Relaxed structures from a DFT study of interstitial F at the Ga core of the 30° Shockley partial in GaAs (F-43m)

They can include metastable forms and reference structures, such as a clean host or a free molecule. Learned potentials proposed many of the starting structures, and made any amorphous part.

The defect in the perfect supercell (As288FGa288, charge -1), relaxed in r2SCAN:
577
Lattice="20.8284 -19.6372 0 20.8284 19.6372 0 0 0 16.0337" pbc="T T T"
As 20.83 -17.185 0.002
Ga 23.143 -16.366 0.002
As 16.201 -13.911 0.002
As 23.144 -13.912 0.002
Ga 18.515 -13.094 0.002
Ga 25.458 -13.092 0.002
As 11.573 -10.638 0.001
As 18.515 -10.639 0.002
As 25.458 -10.639 0.001
Ga 13.887 -9.82 0.001
Ga 20.83 -9.821 0.001
Ga 27.775 -9.819 0
As 13.887 -7.366 0.001
As 20.83 -7.367 0.001
As 27.758 -7.365 0.005
Ga 30.075 -6.56 0.022
Ga 9.259 -6.547 0.001
Ga 16.201 -6.548 0.001
Ga 23.146 -6.55 -0.001
As 9.26 -4.092 0.001
As 16.202 -4.094 0.001
As 23.139 -4.094 0.004
As 37.043 -4.099 0.009
Ga 4.63 -3.274 0.001
Ga 11.573 -3.274 0.001
Ga 18.517 -3.276 0.001
Ga 25.454 -3.279 0.004
Ga 32.408 -3.26 0.022
As 4.631 -0.82 0.002
As 11.574 -0.82 0.001
As 18.517 -0.821 0.001
As 25.46 -0.821 0.003
As 32.395 -0.807 0.005
As 39.345 -0.822 0.001
Ga 0 -0.003 0.002
Ga 6.945 -0.001 0.002
Ga 13.889 -0.001 0.001
Ga 20.832 -0.003 0.001
Ga 27.775 0.004 0.004
Ga 34.714 -0.005 0
As 6.945 2.453 0.002
As 13.889 2.452 0.001
As 20.832 2.452 0.001
As 27.772 2.458 0.004
As 34.715 2.453 0.001
Ga 9.26 3.273 0.002
Ga 16.204 3.268 0.003
Ga 23.147 3.27 0.001
Ga 30.089 3.27 -0.001
Ga 37.028 3.27 0.002
As 9.261 5.726 0.001
As 16.206 5.72 0.005
As 23.146 5.725 0.001
As 30.087 5.726 0.001
Ga 11.579 6.54 0.006
Ga 18.518 6.544 0.003
Ga 25.459 6.544 0.001
Ga 32.401 6.544 0.001
As 11.584 8.987 0.009
As 18.518 8.997 0.003
As 25.459 8.999 0.001
Ga 13.89 9.844 0.003
Ga 20.83 9.816 0.003
Ga 27.773 9.818 0.001
As 20.837 12.27 0.005
As 27.774 12.273 0.001
Ga 16.176 13.078 0.004
Ga 23.147 13.09 0.003
As 23.146 15.544 0.001
Ga 18.521 16.358 0.006
Ga 19.671 -16.368 2.006
As 19.672 -13.913 2.006
As 26.617 -13.911 2.006
Ga 15.043 -13.094 2.006
Ga 21.986 -13.094 2.006
As 15.043 -10.639 2.006
As 21.986 -10.639 2.006
As 28.932 -10.638 2.006
Ga 10.416 -9.82 2.005
Ga 17.358 -9.821 2.006
Ga 24.302 -9.821 2.005
As 10.416 -7.365 2.005
As 17.357 -7.366 2.005
As 24.295 -7.367 2.008
As 31.251 -7.366 2.015
Ga 33.576 -6.56 1.985
Ga 12.73 -6.547 2.005
Ga 19.672 -6.549 2.005
Ga 26.61 -6.55 2.008
As 5.789 -4.092 2.005
As 12.73 -4.093 2.005
As 19.671 -4.094 2.006
As 26.617 -4.094 2.006
As 33.56 -4.1 2.014
Ga 8.103 -3.273 2.006
Ga 15.045 -3.275 2.005
Ga 21.986 -3.276 2.007
Ga 28.937 -3.28 1.998
Ga 35.873 -3.28 2.005
As 1.16 -0.82 2.006
As 8.103 -0.82 2.006
As 15.046 -0.822 2.005
As 21.988 -0.821 2.006
As 28.93 -0.821 2.006
As 35.872 -0.822 2.006
Ga 3.473 -0.001 2.006
Ga 10.417 -0.001 2.006
Ga 17.361 -0.004 2.006
Ga 24.304 -0.003 2.005
Ga 31.244 0.004 2.008
Ga 38.185 -0.005 2.005
As 17.361 2.45 2.007
As 3.474 2.453 2.006
As 10.418 2.453 2.006
As 24.302 2.452 2.006
As 31.242 2.458 2.008
As 38.186 2.451 2.006
Ga 5.788 3.273 2.006
Ga 12.734 3.269 2.007
Ga 19.675 3.27 2.006
Ga 26.616 3.273 2.007
Ga 33.558 3.27 2.005
As 12.735 5.72 2.009
As 19.675 5.724 2.006
As 26.616 5.728 2.006
As 33.558 5.726 2.006
Ga 8.104 6.547 2.005
Ga 15.047 6.547 2.006
Ga 21.989 6.543 2.006
Ga 28.93 6.546 2.005
As 15.045 8.999 2.003
As 21.989 8.998 2.006
As 28.93 9 2.005
Ga 10.421 9.818 2.005
Ga 17.358 9.818 2.007
Ga 24.302 9.817 2.006
As 17.358 12.271 2.003
As 24.305 12.272 2.007
Ga 19.671 13.087 2.006
Ga 26.617 13.091 2.006
As 19.68 15.543 2.009
Ga 21.99 16.362 2.007
As 20.83 -17.185 4.01
Ga 23.144 -16.366 4.01
As 16.2 -13.913 4.01
As 23.145 -13.911 4.01
Ga 18.514 -13.095 4.01
Ga 25.46 -13.092 4.01
As 11.573 -10.638 4.01
As 18.514 -10.64 4.01
As 25.46 -10.638 4.01
Ga 13.887 -9.82 4.01
Ga 20.829 -9.822 4.01
Ga 27.776 -9.818 4.01
As 13.887 -7.366 4.01
As 20.825 -7.367 4.01
As 27.774 -7.364 4.01
Ga 9.26 -6.547 4.01
Ga 16.201 -6.548 4.01
Ga 23.139 -6.548 4.01
Ga 30.095 -6.55 4.011
As 9.26 -4.092 4.01
As 16.2 -4.094 4.01
As 23.145 -4.093 4.01
As 30.087 -4.093 4.011
As 37.032 -4.096 4.01
Ga 4.633 -3.274 4.01
Ga 11.574 -3.274 4.01
Ga 18.515 -3.277 4.01
Ga 25.463 -3.277 4.01
Ga 32.405 -3.281 4.011
As 4.632 -0.819 4.01
As 11.575 -0.82 4.01
As 18.517 -0.823 4.01
As 25.459 -0.821 4.01
As 32.399 -0.822 4.01
As 39.344 -0.822 4.01
Ga 0 -0.003 4.01
Ga 6.945 0 4.01
Ga 13.89 -0.004 4.01
Ga 20.832 -0.003 4.01
Ga 27.776 -0.005 4.01
Ga 34.714 -0.006 4.01
As 13.891 2.448 4.01
As 6.946 2.454 4.01
As 20.832 2.452 4.01
As 27.773 2.452 4.01
As 34.714 2.451 4.01
Ga 9.261 3.274 4.01
Ga 16.204 3.271 4.01
Ga 23.146 3.27 4.01
Ga 30.085 3.276 4.01
Ga 37.028 3.268 4.01
As 9.261 5.727 4.01
As 16.204 5.725 4.01
As 23.146 5.725 4.01
As 30.086 5.73 4.01
Ga 11.577 6.546 4.01
Ga 18.518 6.544 4.01
Ga 25.459 6.546 4.01
Ga 32.401 6.544 4.01
As 11.577 8.998 4.01
As 18.518 8.997 4.01
As 25.46 9 4.01
Ga 13.893 9.819 4.01
Ga 20.831 9.816 4.01
Ga 27.774 9.818 4.01
As 13.887 12.272 4.009
As 20.832 12.27 4.01
As 27.775 12.272 4.01
Ga 16.201 13.083 4.01
Ga 23.145 13.089 4.01
As 23.15 15.544 4.01
Ga 18.515 16.359 4.01
Ga 19.671 -16.368 6.014
As 19.672 -13.913 6.014
As 26.617 -13.911 6.015
Ga 15.043 -13.094 6.014
Ga 21.986 -13.094 6.014
As 15.043 -10.639 6.014
As 21.986 -10.639 6.014
As 28.932 -10.638 6.015
Ga 10.416 -9.82 6.014
Ga 17.358 -9.821 6.014
Ga 24.302 -9.821 6.015
As 10.416 -7.365 6.014
As 17.357 -7.366 6.014
As 24.296 -7.366 6.012
As 31.251 -7.366 6.007
Ga 33.575 -6.559 6.032
Ga 12.73 -6.547 6.014
Ga 19.672 -6.549 6.015
Ga 26.611 -6.55 6.013
As 5.789 -4.092 6.015
As 12.73 -4.093 6.014
As 19.671 -4.094 6.013
As 26.617 -4.094 6.015
As 33.56 -4.099 6.007
Ga 8.103 -3.273 6.014
Ga 15.045 -3.275 6.015
Ga 21.986 -3.276 6.013
Ga 28.938 -3.281 6.023
Ga 35.873 -3.28 6.016
As 1.16 -0.82 6.014
As 8.103 -0.82 6.014
As 15.046 -0.822 6.015
As 21.988 -0.821 6.014
As 28.93 -0.821 6.015
As 35.872 -0.822 6.015
Ga 3.473 -0.001 6.014
Ga 10.417 -0.001 6.014
Ga 17.361 -0.004 6.014
Ga 24.304 -0.003 6.015
Ga 31.244 0.003 6.013
Ga 38.185 -0.005 6.015
As 17.361 2.45 6.013
As 3.474 2.453 6.014
As 10.418 2.453 6.014
As 24.302 2.452 6.014
As 31.242 2.458 6.012
As 38.186 2.451 6.015
Ga 5.788 3.273 6.014
Ga 12.734 3.269 6.013
Ga 19.675 3.27 6.014
Ga 26.616 3.273 6.013
Ga 33.558 3.27 6.015
As 12.735 5.72 6.011
As 19.675 5.724 6.014
As 26.616 5.728 6.013
As 33.558 5.726 6.014
Ga 8.104 6.547 6.015
Ga 15.047 6.546 6.014
Ga 21.989 6.543 6.014
Ga 28.93 6.546 6.015
As 15.045 8.999 6.017
As 21.989 8.998 6.014
As 28.93 9.001 6.015
Ga 10.421 9.818 6.016
Ga 17.358 9.817 6.013
Ga 24.302 9.817 6.014
As 17.359 12.271 6.016
As 24.305 12.272 6.013
Ga 19.671 13.087 6.014
Ga 26.617 13.091 6.014
As 19.68 15.543 6.012
Ga 21.99 16.362 6.013
As 20.83 -17.185 8.018
Ga 23.143 -16.366 8.018
As 16.201 -13.911 8.018
As 23.144 -13.912 8.018
Ga 18.515 -13.094 8.018
Ga 25.458 -13.092 8.019
As 11.573 -10.638 8.018
As 18.515 -10.639 8.018
As 25.458 -10.639 8.019
Ga 13.887 -9.82 8.018
Ga 20.83 -9.821 8.019
Ga 27.775 -9.819 8.02
As 13.887 -7.366 8.019
As 20.83 -7.367 8.018
As 27.759 -7.365 8.016
Ga 30.077 -6.56 8
Ga 9.259 -6.547 8.018
Ga 16.201 -6.548 8.019
Ga 23.146 -6.55 8.021
As 9.26 -4.092 8.019
As 16.202 -4.094 8.019
As 23.139 -4.094 8.016
As 30.091 -4.097 8.027
As 37.043 -4.099 8.012
Ga 4.63 -3.274 8.019
Ga 11.573 -3.274 8.019
Ga 18.517 -3.276 8.018
Ga 25.454 -3.279 8.017
Ga 32.408 -3.261 8
As 4.631 -0.82 8.018
As 11.574 -0.82 8.018
As 18.517 -0.821 8.018
As 25.46 -0.821 8.018
As 32.396 -0.808 8.016
As 39.344 -0.822 8.019
Ga -0.001 -0.003 8.018
Ga 6.945 -0.001 8.018
Ga 13.889 -0.001 8.019
Ga 20.833 -0.003 8.019
Ga 27.775 0.004 8.017
Ga 34.714 -0.005 8.02
As 6.945 2.453 8.018
As 13.889 2.452 8.019
As 20.832 2.452 8.019
As 27.772 2.458 8.016
As 34.715 2.453 8.019
Ga 9.26 3.274 8.018
Ga 16.204 3.268 8.017
Ga 23.147 3.27 8.019
Ga 30.089 3.27 8.021
Ga 37.028 3.27 8.019
As 9.261 5.726 8.019
As 16.206 5.72 8.015
As 23.146 5.725 8.019
As 30.087 5.726 8.019
Ga 11.579 6.54 8.014
Ga 18.518 6.544 8.018
Ga 25.459 6.544 8.019
Ga 32.401 6.544 8.019
As 11.583 8.988 8.012
As 18.518 8.997 8.018
As 25.459 8.999 8.019
Ga 13.89 9.842 8.016
Ga 20.831 9.816 8.018
Ga 27.773 9.818 8.019
As 20.837 12.27 8.015
As 27.774 12.273 8.019
Ga 16.179 13.078 8.016
Ga 23.147 13.09 8.017
As 23.146 15.544 8.019
Ga 18.521 16.358 8.014
As 13.865 12.287 8.061
Ga 19.673 -16.364 10.023
As 19.674 -13.91 10.023
As 26.612 -13.916 10.023
Ga 15.043 -13.094 10.023
Ga 21.987 -13.092 10.023
As 15.044 -10.638 10.023
As 21.988 -10.638 10.023
As 28.92 -10.648 10.026
Ga 10.416 -9.82 10.023
Ga 17.358 -9.821 10.023
Ga 24.303 -9.819 10.025
As 10.416 -7.365 10.023
As 17.358 -7.366 10.023
As 24.305 -7.365 10.023
As 31.217 -7.41 9.973
Ga 26.628 -6.558 10.046
Ga 12.73 -6.547 10.023
Ga 19.673 -6.549 10.023
As 5.788 -4.092 10.023
As 12.731 -4.093 10.023
As 19.673 -4.094 10.023
As 26.604 -4.098 10.016
As 33.591 -4.052 9.972
Ga 8.102 -3.273 10.023
Ga 15.045 -3.275 10.023
Ga 21.988 -3.277 10.023
Ga 28.909 -3.26 10.018
Ga 35.89 -3.261 10.007
As 1.159 -0.821 10.023
As 8.102 -0.82 10.023
As 15.046 -0.821 10.023
As 21.989 -0.821 10.023
As 28.931 -0.807 10.016
As 35.878 -0.808 10.026
Ga 3.471 -0.003 10.023
Ga 10.416 0 10.023
Ga 17.361 -0.002 10.023
Ga 24.305 -0.004 10.023
Ga 31.258 -0.01 10.045
Ga 38.188 0.003 10.024
As 31.244 2.45 10.023
As 3.472 2.451 10.023
As 10.417 2.453 10.023
As 17.361 2.451 10.023
As 24.303 2.452 10.023
As 38.19 2.457 10.023
Ga 5.785 3.269 10.023
Ga 12.731 3.273 10.023
Ga 19.675 3.271 10.023
Ga 26.618 3.271 10.023
Ga 33.557 3.269 10.025
As 12.732 5.725 10.024
As 19.674 5.725 10.023
As 26.616 5.727 10.023
As 33.558 5.726 10.023
Ga 8.097 6.541 10.024
Ga 15.048 6.54 10.017
Ga 21.988 6.544 10.023
Ga 28.931 6.544 10.023
As 15.049 8.987 10.012
As 21.988 8.998 10.023
As 28.93 9 10.023
Ga 10.408 9.796 10.006
Ga 17.358 9.817 10.022
Ga 24.301 9.817 10.023
As 17.37 12.271 10.012
As 24.303 12.272 10.023
Ga 19.678 13.088 10.017
Ga 26.616 13.091 10.023
As 19.674 15.543 10.024
Ga 21.985 16.361 10.023
Ga 33.501 -6.507 10.127
As 20.83 -17.185 12.027
Ga 23.143 -16.366 12.027
As 16.201 -13.912 12.027
As 23.144 -13.912 12.027
Ga 18.515 -13.093 12.027
Ga 25.459 -13.09 12.027
As 11.573 -10.638 12.027
As 18.515 -10.639 12.027
As 25.462 -10.637 12.027
Ga 13.887 -9.82 12.027
Ga 20.83 -9.821 12.027
Ga 27.772 -9.793 12.027
As 13.887 -7.365 12.027
As 20.83 -7.366 12.027
As 27.826 -7.348 12.027
Ga 23.147 -6.551 12.027
Ga 9.259 -6.547 12.027
Ga 16.202 -6.548 12.027
Ga 30.217 -6.503 12.028
F 32.402 -5.732 12.034
As 9.259 -4.092 12.027
As 16.202 -4.093 12.027
As 23.144 -4.095 12.027
As 30.027 -4.05 12.028
As 37.023 -4.097 12.028
Ga 32.403 -3.41 12.028
Ga 4.63 -3.274 12.027
Ga 11.573 -3.274 12.027
Ga 18.517 -3.276 12.027
Ga 25.462 -3.278 12.027
As 32.402 -0.876 12.027
As 4.63 -0.82 12.027
As 11.574 -0.82 12.027
As 18.518 -0.822 12.027
As 25.461 -0.821 12.027
As 39.344 -0.822 12.027
Ga 6.944 -0.001 12.027
Ga 13.889 -0.001 12.027
Ga 20.833 -0.003 12.027
Ga 27.777 -0.003 12.027
Ga 34.69 -0.01 12.027
As 34.715 2.449 12.027
As 6.945 2.453 12.027
As 13.889 2.452 12.027
As 20.832 2.452 12.027
As 27.774 2.454 12.027
Ga 9.26 3.274 12.027
Ga 16.204 3.272 12.027
Ga 23.147 3.27 12.027
Ga 30.09 3.27 12.027
Ga 37.027 3.27 12.027
As 9.26 5.726 12.027
As 16.202 5.724 12.027
As 23.146 5.725 12.027
As 30.087 5.726 12.027
Ga 18.516 6.545 12.027
Ga 25.459 6.545 12.027
Ga 32.401 6.544 12.027
Ga 11.575 6.556 12.027
As 11.574 9.006 12.028
As 18.517 8.998 12.027
As 25.459 8.999 12.027
Ga 13.908 9.795 12.027
Ga 20.829 9.818 12.027
Ga 27.773 9.818 12.027
As 13.95 12.227 12.026
As 20.831 12.272 12.027
As 27.774 12.272 12.027
Ga 16.229 13.077 12.027
Ga 23.143 13.089 12.027
As 23.145 15.544 12.027
Ga 18.505 16.357 12.027
Ga 20.827 19.633 12.027
Ga 33.492 -6.501 13.916
Ga 19.674 -16.364 14.031
As 19.674 -13.91 14.031
As 26.612 -13.916 14.031
Ga 15.043 -13.094 14.031
Ga 21.987 -13.092 14.031
As 15.044 -10.639 14.031
As 21.988 -10.638 14.031
As 28.92 -10.649 14.028
Ga 10.416 -9.82 14.031
Ga 17.358 -9.821 14.031
Ga 24.303 -9.819 14.029
As 10.416 -7.365 14.031
As 17.358 -7.366 14.031
As 24.305 -7.365 14.031
Ga 26.628 -6.558 14.008
Ga 12.73 -6.547 14.031
Ga 19.673 -6.549 14.031
As 5.788 -4.092 14.031
As 12.731 -4.093 14.031
As 19.673 -4.094 14.031
As 26.604 -4.098 14.038
Ga 8.102 -3.273 14.031
Ga 15.045 -3.275 14.031
Ga 21.988 -3.277 14.03
Ga 28.909 -3.26 14.037
Ga 35.891 -3.26 14.049
As 1.158 -0.821 14.031
As 8.102 -0.82 14.031
As 15.046 -0.821 14.031
As 21.989 -0.821 14.031
As 28.931 -0.807 14.038
As 35.879 -0.807 14.028
Ga 3.471 -0.003 14.031
Ga 10.417 0 14.031
Ga 17.361 -0.002 14.031
Ga 24.305 -0.004 14.031
Ga 31.258 -0.01 14.009
Ga 38.188 0.004 14.03
As 31.245 2.45 14.03
As 3.472 2.451 14.031
As 10.417 2.453 14.031
As 17.361 2.451 14.031
As 24.303 2.452 14.031
As 38.19 2.458 14.031
Ga 5.785 3.269 14.031
Ga 12.732 3.273 14.03
Ga 19.675 3.271 14.031
Ga 26.618 3.271 14.03
Ga 33.557 3.269 14.029
As 12.732 5.725 14.03
As 19.674 5.725 14.031
As 26.616 5.727 14.031
As 33.558 5.726 14.031
Ga 8.097 6.541 14.03
Ga 15.048 6.54 14.037
Ga 21.988 6.544 14.031
Ga 28.931 6.544 14.031
As 15.049 8.988 14.042
As 21.988 8.998 14.031
As 28.93 9 14.031
Ga 10.407 9.795 14.049
Ga 17.358 9.817 14.032
Ga 24.301 9.817 14.031
As 17.37 12.271 14.043
As 24.303 12.272 14.031
Ga 19.677 13.088 14.037
Ga 26.616 13.091 14.031
As 19.674 15.543 14.03
Ga 21.985 16.361 14.031
As 31.213 -7.412 14.084
As 33.591 -4.048 14.084
As 30.091 -4.097 16.028
As 13.861 12.29 15.986
